Simulation summary

Formula, Space group, Case, Functional, Remark, Result
MoReS2Se2, "Pm, #6", "free-standing 2D crystal, 2 monolayers", r²SCAN+rVV10, -, electron work function 4.42 eV
TiMo2Al2, "P4/mbm, #127", -, HSE06 hybrid DFT, -, average DOS within approximately ±0.4 eV of the Fermi level 0.210 states/eV per atom
Sc2Se, "P63/mmc, #194", "sulfur atom occupying a selenium lattice site (S_Se), substitution level 1/8", DFT-LDA, -, average DOS within approximately ±0.4 eV of the Fermi level 1.274 states/eV per atom
TiMnRuSn (110) surface, "F-43m, #216", slab thickness = 4.3 Å, r2SCAN meta-GGA, doubtful, electron work function 4.18 eV
NbCu2, P63/mmc, -, r2SCAN meta-GGA, -, lattice parameter along the a axis 4.857 Å; lattice parameter c 7.958 Å; ρ_calc 8.988 g cm⁻³; average nearest-neighbor distance 2.535 Å; minimum atomic pair distance r_min 2.399 Å
Zr2Pt2GaBi (110) surface, "I-42d, #122", slab thickness = 8.9 Å, r²SCAN+rVV10, -, γ_surf 1.90 J/m^2
Cd3Hg3S5Se, "P1, #1", "neutral vacancy on the cadmium sublattice (V_Cd) (site 2 of 3), 36-atom supercell, referenced to the pure elements", r2SCAN meta-GGA, -, defect formation enthalpy ΔH_f 3.75 eV
MgZr2Ti, "P4/mmm, #123", -, HSE06 hybrid DFT, doubtful: it includes the strain energy of another functional's geometry, formation enthalpy 0.01 eV/atom
CsKAcBiTe4, "P2/m, #10", -, MACE-MPA-0 (machine-learned potential), -, isotropic shear modulus μ (Hill approximation) 12.64 GPa; Young's modulus E in the Hill approximation 32.27 GPa; Γ-point frequency of the computational cell's topmost phonon branch 129.8 cm-1; alloy formation enthalpy from the P2/m parent compounds K2AcBiTe4 and Cs2AcBiTe4 20.33 meV/atom; Hill-averaged Poisson ratio 0.277; longitudinal acoustic velocity (polycrystalline average) 2.748 km/s
Y2CN2O2, P63/mmc, -, HSE06 hybrid DFT, -, lattice parameter along the a axis 3.706 Å; lattice parameter c 16.32 Å
lithium arsenide (0001) surface, "P63/mmc, #194", slab thickness = 11.7 Å, r2SCAN meta-GGA, -, E_vac − E_VBM 3.07 eV
Y8Sb3PTe4, R-3m, "neutral Sb-on-Y antisite (next to 3 Sb and 3 Te), 32-atom cell, from the pure elements", DFT (PBEsol), -, defect formation enthalpy ΔH_f 3.31 eV
Sr2PbO4-type manganese orthogermanate (010) surface, -, slab thickness = 4.6 Å, r²SCAN+rVV10, not the ground state, CBM depth below vacuum 3.57 eV
Hf2AlC MAX phase (11-20) surface, -, slab thickness = 4.9 Å, r2SCAN meta-GGA, -, average nearest-neighbor distance 2.313 Å; slab thickness d between the centres of the outermost atoms 3.093 Å; minimum atomic pair distance r_min 2.139 Å
ordered MgRh2Sn0.5Ge0.5, "P4/mmm, #123", "neutral germanium-on-magnesium antisite defect (Ge_Mg) (14-fold site), 32-atom supercell, referenced to the pure elements", MACE-MPA-0 (machine-learned potential), -, defect formation enthalpy ΔH_f 1.04 eV
Fe3Pt2Ni (010) surface, "C2/m, #12", slab thickness = 7.9 Å, HSE06 hybrid DFT, -, average DOS within approximately ±0.2 eV of the Fermi level 0.324 states/eV per atom; spin polarization near E_F 5.61 %; maximum atom-resolved spin moment 3.513 μB
Li4CuNCl2, "Immm, #71", -, MACE-MPA-0+D3(BJ) (machine-learned potential), -, volume 15.0 Å^3/atom
Sr2Ti2As2OF2, I4/mmm, "(100) surface, 4.0 Å film", DFT (PBEsol), -, γ_surf 0.97 J/m^2
Pd8AuIn2 (001) surface, "C2/m, #12", slab thickness = 12.1 Å, HSE06 hybrid DFT, -, calculated band gap 0.00 eV
ordered Hf0.5Zr0.5CuSn2, "P4mm, #99", "neutral copper self-interstitial (Cu_i), cell size N_atoms = 32", vdW-DF3-opt2, -, average DOS within approximately ±0.4 eV of the Fermi level 0.392 states/eV per atom
ordered Cd0.5Zn0.5S0.25Te0.75, "Cm, #8", -, r2SCAN meta-GGA, -, volume 29.5 Å^3/atom
FrInO2 (110) surface, "I-42d, #122", slab thickness = 15.7 Å, HISS, -, calculated band gap 3.51 eV
Y2PdAu3Ga4, "P-4m2, #115", "neutral palladium self-interstitial (Pd_i), cell size N_atoms = 30", r²SCAN+rVV10, -, average DOS within approximately ±0.4 eV of the Fermi level 0.415 states/eV per atom
Ag2HgGeSe2Te2 (110) surface, "Fmm2, #42", slab thickness = 6.1 Å, r2SCAN meta-GGA, "doubtful: the cells may differ in a second way, such as a distortion that only some of them made, so their differences needn't come from the stated change", calculated min. direct gap 1.239 eV